Calculated properties

We ran r2SCAN on the (100) surface of ScBiSe3 (P21/m) (13.0 Å film) and found that its surface formation energy is 0.58 J m⁻².

We ran HSE06 on tungsten-site yttrium (Y_W) in triclinic WCuO4 (1 in 4) (remark: not the ground state) and found that its calculated electronic gap between occupied and empty levels is 1.685 eV, its net μ_spin per cell is 3 μ_B and its max. atomic spin moment ms is 1.070 μ_B.